At the GGA-PBEsol level, LiAuMn [I4mm, No. 107] shows a wavenumber of the lowest-lying optical phonon at the Brillouin zone centre (negative if imaginary) of 163.3 cm^-1.
According to PET-MAD-S 1.6 (machine-learned potential), TiAu2K2Te4 [C222, No. 21] has an isotropic shear modulus μ (Hill approximation) of 7.03 GPa, a Hill-averaged Young's modulus of 19.35 GPa, a Poisson's ratio (Voigt–Reuss–Hill average) of 0.377, an aggregate compressional wave velocity V_P of 2.414 km/s, a polycrystalline transverse sound velocity of 1.074 km/s and a Debye temperature from elastic constants of 114.6 K.